Within DFT-r2SCAN, a Ga atom (bonded to 5 O; 3.97 Å from the defect) at an O vacancy with one H 2.8 Å away (charge -1; as H on metal; the missing O was bonded to 3 Ga; the metals nearest to the vacant site are Ga at 1.5 Å, Ga at 1.7 Å, Ga at 2.2 Å, Ga at 3.2 Å and Ga at 3.3 Å) in amorphous indium-gallium oxide (1:5 In:Ga) (remark: not checked against measurements; a learned potential made the glass; metals trap two of the electrons, and in HSE06 such forms are almost never as stable as charge +1; without the cell's charged background, about 0.2 eV higher per unit of positive charge; with the core hole its sign may differ) is found to have an initial-state Ga 1s core-level shift (CLS) from the mean Ga binding energy in the defect-free film of -0.04 eV and an initial-state ΔBE(Ga 1s) vs. the same atom without the defect of 0.05 eV. A Ga atom (with a share of the trapped electrons; neighbours O at 1.92, 1.95 and 1.96 Å; nearest metal Zn at 2.43 Å; 3.13 Å from the defect) at interstitial H (charge -1; as a hydroxyl; nearest metals Ga at 2.3 Å, Ga at 2.4 Å, Ga at 2.6 Å, Zn at 2.7 Å and Ga at 3.1 Å) in amorphous gallium-zinc oxide (5:1 Ga:Zn) was studied in DFT-r2SCAN (remark: not checked against measurements; a learned potential made the glass; metals trap two of the electrons; without the cell's charged background, about 0.2 eV higher per unit of positive charge; with the core hole its sign may differ), where its initial-state Ga 1s core-level shift (CLS) from the mean Ga binding energy in the defect-free film equals -0.16 eV and its initial-state ΔBE(Ga 1s) vs. the same atom without the defect equals -0.49 eV. Within DFT-r2SCAN, a Ga atom (neighbours O at 1.83, 1.83, 1.85 and 1.88 Å; nearest metal Ga at 2.88 Å; 1.93 Å from the defect) at an O vacancy (charge +2; the missing O was bonded to 2 Ga and 1 Zn; nearest metals Ga at 1.9 Å, Ga at 2.2 Å, Zn at 2.5 Å, Ga at 3.4 Å and Ga at 3.5 Å) in amorphous Ga-Zn oxide (Ga:Zn = 2:1) (remark: not checked against measurements; a learned potential made the glass; without the cell's charged background, about 0.2 eV higher per unit of positive charge; with the core hole its sign may differ) is found to have an initial-state Ga 1s core-level shift (CLS) from the mean Ga binding energy in the defect-free film of 0.59 eV and an initial-state ΔBE(Ga 1s) vs. the same atom without the defect of 0.70 eV.